Computed values

[r2SCAN+rVV10 and r2SCAN] CsAg3Se2 (space group C2/m, no. 12): position of the strongest infrared absorption band = 96 cm-1, absolute infrared intensity of the most intense band = 185 km/mol, total IR intensity = 550 km/mol, ω_LO,max = 178 cm-1
[r2SCAN with spin–orbit coupling] Sr5Te4S (space group I4/mmm, no. 139): σ/τ at zero doping and T = 900 K = 6.9e-05 ×10¹⁸ per Ω m s
[r²SCAN] LaPd4CuIn2 (space group R-3m), In 3d core level, reference: indium, in space group 139: binding energy with respect to E_F = 443.58 eV, shift in binding energy = -0.32 eV, initial-state contribution to the core-level shift = -0.40 eV, final-state relaxation component of ΔBE = 0.08 eV
[r²SCAN] Ba2IrO5 (space group Pnma, no. 62), at 600 K: frequency ω at which the normalized cumulative κ_L reaches 50% = 45 cm-1, frequency ω at which the normalized cumulative κ_L reaches 90% = 214 cm-1
[r²SCAN] SrBiO2I (space group Cmcm, no. 63): α_e = 2.66, polaronic binding energy of a conduction electron = 90 meV, hole polaron coupling constant (Froehlich alpha) = 4.55, E_b (hole polaron) = 165 meV, average LO phonon energy = 34 meV
[r2SCAN+U] MnSnO4 (space group I-4m2, no. 119): vibrational free energy at 50 K = 72 meV/atom, vibrational free energy at 100 K = 70 meV/atom, vibrational free energy at 200 K = 63 meV/atom, vibrational free energy at 298 K = 48 meV/atom, vibrational free energy at 600 K = -32 meV/atom, vibrational free energy at 1000 K = -193 meV/atom
[r²SCAN] Ba3CaO4 (space group Amm2, no. 38): enthalpy of formation = -2.77 eV per atom
[HSE] spinel ZnGa2O4, Zn 2p3/2 core level: E_B measured from E_VBM = 1015.94 eV
[r²SCAN] CsXeF7 (space group P213, no. 198) (remark: signs depend on the cell's orientation): d14 = -9.7 pC/N
[r²SCAN] LiLa(CN2)2 (space group P21/m, no. 11): enthalpy of formation = -0.88 eV per atom
[r²SCAN] A15 V3Au (remark: without LO-TO splitting): highest-frequency Γ mode without LO–TO splitting = 284 cm-1
[HSE06 with spin–orbit coupling] KBa4Sb3O (space group I4/mcm, no. 140), electrons: maximum PF/τ at room temperature = 46 ×10¹⁰ W/(m K² s), maximum PF/τ at 600 K = 63 ×10¹⁰ W/(m K² s), maximum PF/τ at 900 K = 71 ×10¹⁰ W/(m K² s)
[r²SCAN] Zr2FePtSb2 (space group I-42d, no. 122): average Zr vibrational frequency ω_av = 182 cm-1, average Fe vibrational frequency ω_av = 223 cm-1, average Pt vibrational frequency ω_av = 120 cm-1, average Sb vibrational frequency ω_av = 152 cm-1
[r²SCAN] PrCdSbO (space group P4/nmm): one-dimensional √⟨u²⟩ for Pr at 0 K = 3.5 pm, one-dimensional √⟨u²⟩ for Pr at room temperature = 8.7 pm
[r²SCAN] BaGa2GeS6 (space group P1, no. 1), at 600 K: lattice thermal conductivity along the a axis = 0.54 W m⁻¹ K⁻¹, b-axis lattice thermal conductivity = 0.56 W m⁻¹ K⁻¹, κ_L along c = 0.53 W m⁻¹ K⁻¹
[r2SCAN and r2SCAN+rVV10] Sr2CdAs2 (space group Cmc21) (remark: signs depend on the cell's orientation): ionic contribution to the Pockels coefficient r33 = -0.25 pm/V, ionic contribution to the Pockels coefficient r13 = 0.55 pm/V, ionic contribution to the Pockels coefficient r42 = -0.44 pm/V, ionic contribution to the Pockels coefficient r23 = 0.08 pm/V, ionic contribution to the Pockels coefficient r51 = 0.04 pm/V